{"formula": "ZrF(OH)(H₂O)₆²⁺ (aq)", "case": "dodecahedral, S = 0", "xc": "B3LYP-D4/C-PCM with no outer waters", "d(Zr–F) [angstrom]": 1.977, "zirconium–hydroxide bond length [angstrom]": 1.986, "shortest bond distance between zirconium and an aqua ligand [angstrom]": 2.285, "longest Zr–O(H2O) bond [angstrom]": 2.396}